DFT results

At the PET-OMat-S (machine-learned potential) level, PdCu₂Ti (space group P4/mmm) (remark: doubtful: the cell and its end members may not have kept one structure) shows a TiPd₃–TiCu₃ mixing energy (Pm3̄m endmembers as reference) of 10.81 meV atom⁻¹.